Crystal; Space group; System; Method; Remark; Surface energy γ [J/m^2]
Ti3Zr5Pb8O24; Pm; (100) slab; r2SCAN; may be polar; 1.31
InZnGeAs3; Cm; (010) slab; r2SCAN; -; 0.60
ErPdSb; F-43m; (110) surface; r2SCAN; -; 1.29
Al2Pt2MgLi; P-3m1; (10-10) slab; r2SCAN; -; 1.24
Ga2AlAsTe3; Cm; (20-1) surface; r2SCAN; -; 0.44
SnCu2CaSe4; I-4; (100) slab; r2SCAN; -; 0.50
Pd5Sr; P6/mmm; (0001) slab; LDA; -; 1.76
Zr5Te; C2/m; (001) slab; r2SCAN; -; 0.94
LiBa4CuO4(CO3)2; I-42m; (103) surface; r2SCAN; -; 0.63
Ga4Rh5Fe; P4/mmm; (103) slab; r2SCAN; -; 1.80
yuanjiangite (SnAu); -; (20-21) slab; RPBE; -; 0.43
Ti13Mg5O30; Pm; (102) slab; r2SCAN; -; 0.94
AlPt4Ge3; Cm; (001) slab; r2SCAN; -; 1.13
WLa2O6; Pmn2_1; (211) slab; r2SCAN; perhaps lowered by a distortion; 0.89
In4NiMg; Cmcm; (130) slab, nonmagnetic calculation; r2SCAN; -; 0.69
barium bismuth niobate; Cmc2_1; (011) slab; r2SCAN; perhaps lowered by a distortion; 0.84
HgCe3O; Pm-3m; (111) slab; r²SCAN+rVV10; -; 1.17
LaMgAuP2; P3m1; (10-11) surface; r2SCAN; may be polar; 0.62
HfZr3O; Pm-3m; (310) surface; r2SCAN; -; 1.95
Al11Sc12SbN24; Pm; (13-1) slab; r2SCAN; -; 1.51
Zr3HfC2; P-3m1; (10-12) slab; r2SCAN; -; 1.76
sodium zirconium phosphate; R-3c; (01-12) slab; r2SCAN; may be polar; 1.06
Ir3Zr2Si5; Ibam; (130) slab; r2SCAN; -; 1.80
ZnHf5Sb3; P6_3/mcm; (10-10) slab; r2SCAN; -; 1.20
GaInCuAgTe4; I-4; (101) slab; r2SCAN; -; 0.34
AlGa4Fe; I4/mcm; (112) slab; r2SCAN; -; 1.08
CdHg2MgS4; I-42m; (001) slab; r²SCAN+rVV10; -; 0.35
Hf4C3; R-3m; (0001) slab; PBEsol; -; 1.87
Zn2PtSc; Pmmn; (021) slab; r2SCAN; -; 1.30
Zn8Ge4Si4SbP15; P1; (2-10) surface; r2SCAN; -; 0.88
chalcostibite CuSbS2; Pnma; (012) surface; r2SCAN; -; 0.31
Zr5SiSb3; P63/mcm; (11-20) surface; r²SCAN+rVV10; -; 1.61